DFT results

monoclinic nickel manganese platinum oxide (Ni2MnPtO8) [P2/m], absolute temperature 300 K by r²SCAN+U => median mean free path Λ of thermal energy carriers 42 nm, thermal-conductivity-weighted median phonon group velocity 3.3 km s⁻¹, median lifetime of the phonons responsible for heat conduction 12 ps
Ba3Sc2WO9 [P-3m1], at 300 K by DFT (r2SCAN) => median mean free path Λ of thermal energy carriers 24 nm, thermal-conductivity-weighted median phonon group velocity 2.9 km s⁻¹, median lifetime of the phonons responsible for heat conduction 9.0 ps
Pb2PdBr6 [P21/c], at 300 K by r²SCAN+rVV10 => median mean free path Λ of thermal energy carriers 12 nm, thermal-conductivity-weighted median phonon group velocity 1.3 km s⁻¹, median lifetime of the phonons responsible for heat conduction 8.4 ps
La2NiMnO6 [P21/c], at 300 K by r²SCAN+U => median mean free path Λ of thermal energy carriers 27 nm, thermal-conductivity-weighted median phonon group velocity 2.9 km s⁻¹, median lifetime of the phonons responsible for heat conduction 8.8 ps
triclinic chromium tungsten fluoride (Cr2WF8) [P-1], absolute temperature 300 K by r²SCAN+U => median mean free path Λ of thermal energy carriers 9.3 nm, thermal-conductivity-weighted median phonon group velocity 2.5 km s⁻¹, median lifetime of the phonons responsible for heat conduction 3.6 ps
rhombohedral thallium praseodymium telluride (TlPrTe2) [R-3m], absolute temperature 300 K by r²SCAN+rVV10 => median mean free path Λ of thermal energy carriers 17 nm, thermal-conductivity-weighted median phonon group velocity 1.4 km s⁻¹, median lifetime of the phonons responsible for heat conduction 11 ps
FeB-type ZrGe, absolute temperature 600 K by DFT (r2SCAN) => median mean free path Λ of thermal energy carriers 15 nm, thermal-conductivity-weighted median phonon group velocity 2.6 km s⁻¹, median lifetime of the phonons responsible for heat conduction 5.6 ps
GeSi7 [P-43m], at 300 K by DFT (r2SCAN) => median mean free path Λ of thermal energy carriers 330 nm, thermal-conductivity-weighted median phonon group velocity 4.0 km s⁻¹, median lifetime of the phonons responsible for heat conduction 86 ps
tetragonal ordered CuIn0.5Ga0.5Te2 [I-42m], absolute temperature 300 K by r²SCAN+rVV10 => median mean free path Λ of thermal energy carriers 150 nm, thermal-conductivity-weighted median phonon group velocity 1.9 km s⁻¹, median lifetime of the phonons responsible for heat conduction 81 ps
orthorhombic lutetium yttrium oxide (Lu7YO12) [I212121], absolute temperature 600 K by DFT (r2SCAN) => median mean free path Λ of thermal energy carriers 68 nm, thermal-conductivity-weighted median phonon group velocity 2.6 km s⁻¹, median lifetime of the phonons responsible for heat conduction 23 ps
orthorhombic strontium niobium oxide (SrNb2O4) [Pbcm], absolute temperature 600 K by DFT (r2SCAN) => median mean free path Λ of thermal energy carriers 14 nm, thermal-conductivity-weighted median phonon group velocity 3.5 km s⁻¹, median lifetime of the phonons responsible for heat conduction 4.4 ps
orthorhombic Ni3As2O8, absolute temperature 600 K by r²SCAN+U => median mean free path Λ of thermal energy carriers 35 nm, thermal-conductivity-weighted median phonon group velocity 3.5 km s⁻¹, median lifetime of the phonons responsible for heat conduction 8.6 ps